Computed values

* rock-salt NZr (Fm-3m), Fe-on-Zr substitution (FeZr): PBEsol (remark: not checked against measurements) one third of the trace of the isotropic elastic dipole tensor, Tr(P)/3 (positive if the defect expands the lattice) -5.7 eV
* zinc-blende AsGa, Cr-on-Ga substitution (CrGa), most favourable atomic arrangement for each defect charge: DD-r²SCAN one third of the trace of the isotropic elastic dipole tensor, Tr(P)/3, in the +1 charge state with the Fermi energy at the valence-band edge (positive if the defect expands the lattice) 0.6 eV
* rock-salt TaC (Fm-3m), Ag on Ta's site: r2SCAN (remark: not checked against measurements) one third of the trace of the isotropic elastic dipole tensor, Tr(P)/3 (positive if the defect expands the lattice) 7.8 eV
* TeZn (F-43m), Mn-on-Zn substitution (MnZn), most favourable atomic arrangement for each defect charge: HSE06 (remark: not checked against measurements) elastic dipole P at charge 0, with P_ij = P δ_ij (positive for expansion of the host) 2.0 eV
* zinc-blende GaSb (F-43m), Te on Sb's site, in its lowest form at each charge: r2SCAN (remark: not checked against measurements) one third of the trace of the isotropic elastic dipole tensor, Tr(P)/3, in the +1 charge state with the Fermi energy at the valence-band edge (positive if the defect expands the lattice) 2.2 eV
* ZB InP, Be-on-In substitution (BeIn), most favourable atomic arrangement for each defect charge: DD-r²SCAN one third of the trace of the isotropic elastic dipole tensor, Tr(P)/3, in the -1 charge state with the Fermi energy at the valence-band edge (positive if the defect expands the lattice) -11.0 eV
* zinc-blende SZn (F-43m), Mn-on-Zn substitution (MnZn), most favourable atomic arrangement for each defect charge: r2SCAN (remark: not checked against measurements) elastic dipole P at charge 0, with P_ij = P δ_ij (positive for expansion of the host) 2.1 eV
* diamond-cubic Ge (Fd-3m), Os on Ge's site, in its lowest form at each charge: DD-r²SCAN elastic dipole P at charge 0, with P_ij = P δ_ij (positive for expansion of the host) -1.4 eV
* zinc-blende GaP (F-43m), Pd on Ga's site, in its lowest form at each charge: r2SCAN (remark: the spin is unsure; not checked against measurements) elastic dipole P at charge 0, with P_ij = P δ_ij (positive for expansion of the host) -0.3 eV
* cubic SeZn, Fe-on-Zn substitution (FeZn), most favourable atomic arrangement for each defect charge: r2SCAN (remark: not checked against measurements) elastic dipole P at charge 0, with P_ij = P δ_ij (positive for expansion of the host) 0.3 eV
* zinc-blende AlAs, Zn interstitial (Zn_i), in the most stable geometry along its diffusion pathway: PBEsol (remark: a rival form or path lies close; not checked against measurements) elastic dipole P at charge 0, with P_ij = P δ_ij (positive for expansion of the host) 5.1 eV